Computed values

We ran r²SCAN ΔSCF on r²SCAN+rVV10 geometries on a surface Ru atom (bonded to 6 Al and 4 Ru, and to Cl of the adsorbate; 0.1 Å above the adsorbate-free surface's top heavy atom; one of 4 alike) beside intact adsorbed Si2Cl6 on pristine RuAl(110) (surface concentration Γ = 1.00 nm⁻²) (remark: its lab check passed, but had no case like this; at best metastable, as a reacted form is lower) and found that its Ru 3d5/2 chemical shift referenced to the substrate's own Ru 3d5/2 line is 0.02 eV, its initial-state contribution to the Ru 3d5/2 core-level shift relative to the substrate peak is 0.12 eV and its Ru 3d5/2 XPS shift due to final-state effects, measured from the substrate's own peak is -0.10 eV.